{"formula": "Ca9Sn3O2", "sg": "P-3m1", "xc": "r2SCAN's bands fitted to HSE06's (with spin-orbit coupling)", "HSE06+SOC band gap of the bands used [eV]": 0.52}
{"formula": "rucklidgeite (PbBi2Te4)", "sg": "#166", "xc": "r2SCAN's bands fitted to HSE06's (with spin-orbit coupling)", "HSE06+SOC band gap of the bands used [eV]": 0.19}